Simulation summary

When the reaction O-H* + Ru(tmm)(CO)3 → O-Ru(CO)3(tmm·H)* (Ru(tmm)(CO)3 = tricarbonyl(trimethylenemethane)ruthenium) on methylated amorphous SiO2 (a model of SiOCH), with 2.8 Si-CH3 and 1.4 OH per nm² (1.45 nm² cell, gas at 10 Pa) is calculated with transition-state theory on HSE06-D3(BJ)//r²SCAN+rVV10 (remark: r2SCAN+rVV10 missed its lab check on sticking probabilities; one patch of a glass that a learned potential made; the product can fall back, so it assumes a further step that takes 1 s; the saddle may be that of another motion; the slab may have a lower form), the log10 of the site-normalized net reaction rate in s⁻¹ at 150 °C, with competing channels neglected is -6.5, the log10 of the site-normalized net reaction rate in s⁻¹ at 250 °C, with competing channels neglected is -6.9, the log10 of the site-normalized net reaction rate in s⁻¹ at 350 °C, with competing channels neglected is -8.0 and the log10 of the site-normalized net reaction rate in s⁻¹ at 450 °C, with competing channels neglected is -8.8.